DFT results

Q: What does HISS give for defect complex V_O + 2 H near the heterointerface of an amorphous Al2O3 film on amorphous InGaZnO4 (6.4 Å into the amorphous InGaZnO4 from interface 1) (remark: one site in one model; the defect moves or rebonds away from this site; a lower structure may be missing; includes a wider rearrangement of the stack; not checked against measurements)?
A: The Eb relative to 2 free H atoms (positive if bound), at fixed charge q = +2 is 5.51 eV.

Task: estimate the HISS result for a Ga vacancy with 2 added H near the amorphous SiO2/amorphous InGaZnO4 interface (2.6 Å into the amorphous InGaZnO4 from interface 1) (remark: one site in one model; includes a wider rearrangement of the stack; not checked against measurements).
Answer: Eb relative to 2 free H atoms (positive if bound), at fixed charge q = +1 10.46 eV, Eb relative to 2 free H atoms (positive if bound), at fixed charge q = -1 9.76 eV, E_bind(2 H) referenced to free atoms, positive for binding, at EF = midgap of a-InGaZnO4 9.83 eV and energy required to remove 2 H as free atoms, with EF at the CBM of amorphous InGaZnO4 6.97 eV

Q: What does HISS give for defect complex V_O + 2 H near the heterointerface of an amorphous Al2O3 film on amorphous InGaZn4O7 (0.7 Å into the amorphous Al2O3 from interface 1) (remark: one site in one model; includes a wider rearrangement of the stack; a lower structure may be missing; the passivant doesn't stay bonded at the defect; not checked against measurements)?
A: The total detachment energy of 2 H to free atoms, Fermi level at the valence band edge of amorphous InGaZn4O7 is 11.48 eV and the E_bind(2 H) referenced to free atoms, positive for binding, at EF = midgap of a-InGaZn4O7 is 8.09 eV.

Q: What does r²SCAN give for an O vacancy with added 2 H near the interface of amorphous HfO2 on amorphous InGaZn4O7 (2.7 Å into the amorphous InGaZn4O7 from interface 1) (remark: one site in one model; includes a wider rearrangement of the stack; a lower structure may be missing; the passivant doesn't stay bonded at the defect; not checked against measurements)?
A: The total detachment energy of 2 H to free atoms, Fermi level at the valence band edge of amorphous InGaZn4O7 is 9.00 eV, the E_bind(2 H) referenced to free atoms, positive for binding, at EF = midgap of a-InGaZn4O7 is 7.68 eV and the energy required to remove 2 H as free atoms, with EF at the CBM of amorphous InGaZn4O7 is 6.35 eV.